| Formula | System | Functional | Remark | Result |
|---|---|---|---|---|
| bare Ru(0001) | WCl5 adsorbed, 1.01 nm² cell, gas at 10 Pa | transition-state theory on rev-vdW-DF2//r²SCAN+rVV10 | this method missed its lab check on desorption | log10 of the equilibrium fractional coverage by the intact molecule at 250 °C, ignoring reactions 0.0 |
| amorphous SiO2 surface with an OH density of 4.1 nm⁻² | MoO2Cl2 adsorbed on a full inhibitor layer of hexamethyldisilazane (bound by SiMe3(NHSiMe3) + H* → SiC3H9* + SiC3H11N; 2.8 per nm²), less one molecule per cell,, 1.45 nm² supercell, gas pressure 10 Pa | transition-state theory on rev-vdW-DF2//r²SCAN+rVV10 | not checked against measurements; one patch of a glass that a learned potential made; the slab has a lower form; with estimated vibrations | log10 of the equilibrium fractional coverage by the intact molecule at 400 °C, ignoring reactions -10.0 |
| a-Si3N4 with 4.3 NH2/nm² and 4.3 NH/nm² | iodoethane adsorbed, 1.16 nm² supercell, gas pressure 10 Pa | transition-state theory on rev-vdW-DF2//r²SCAN+rVV10 | not checked against measurements; one patch of a glass that a learned potential made; the slab has a lower form | log10 of the equilibrium fractional coverage by the intact molecule at 250 °C, ignoring reactions -8.1 |
| bare (110) face of tungsten | HfI4 adsorbed on a full inhibitor layer of (dimethylamino)trimethylsilane (bound by SiMe3(NMe2) → SiC5H14N* + ½ H2; 2.0 per nm²), less one molecule per cell,, 1.48 nm² supercell, gas pressure 10 Pa | transition-state theory on r²SCAN+rVV10 | not checked against measurements; with estimated vibrations | log10 of the equilibrium fractional coverage by the intact molecule at 250 °C, ignoring reactions 0.0 |
| amorphous Al2O3 surface with an OH density of 7.2 nm⁻² | HfCl4 adsorbed on a full inhibitor layer of ethanol (bound by EtOH + OH* → C2H5O* + H2O; 5.4 per nm²), less one molecule per cell,, 1.11 nm² supercell, gas pressure 10 Pa | transition-state theory on ωB97M-V//r²SCAN+rVV10 | not checked against measurements; one patch of a glass that a learned potential made; the slab has a lower form; with estimated vibrations | log10 of the equilibrium fractional coverage by the intact molecule at 250 °C, ignoring reactions 0.0 |
| clean (100) surface of TiN | tetrakis(dimethylamido)hafnium adsorbed on a full inhibitor layer of butanal (bound by butanal → C4H7O* + ½ H2; 5.6 per nm²), less one molecule per cell,, 1.78 nm² supercell, gas pressure 10 Pa | transition-state theory on r²SCAN+rVV10 | not checked against measurements; with estimated vibrations | log10 of the equilibrium fractional coverage by the intact molecule at 250 °C, ignoring reactions -8.0 |
| amorphous Ta2O5 with 4.7 OH per nm² | tricarbonyl(trimethylenemethane)ruthenium adsorbed, 1.27 nm² cell, gas at 10 Pa | transition-state theory on HSE06-D3(BJ)//r²SCAN+rVV10 | not checked against measurements; one patch of a glass that a learned potential made; the slab has a lower form | log10 of the equilibrium fractional coverage by the intact molecule at 250 °C, ignoring reactions -3.6 |